DFT results

CeYGa2Br2 (space group P3m1) by r²SCAN+rVV10 => mean atomic volume 27.0 Å³/atom
RbTiVBr6 (space group C2/c) by r²SCAN+U+rVV10 => mean atomic volume 33.2 Å³/atom
RhZn5 (space group Immm) by r²SCAN => mean atomic volume 13.6 Å³/atom
Cs3La2DyTe6 (space group C2/m) by r²SCAN+rVV10 => mean atomic volume 41.5 Å³/atom
Mg4Au2Ga3 (space group P-1) by r²SCAN => mean atomic volume 18.9 Å³/atom
LaCoPN (space group P4/nmm) by r²SCAN => mean atomic volume 14.5 Å³/atom
Ca5Sn3 (space group P63/mcm) by r²SCAN => mean atomic volume 32.3 Å³/atom
Ba2CdPuS5 (space group Cmc21) by r²SCAN+rVV10 => mean atomic volume 26.5 Å³/atom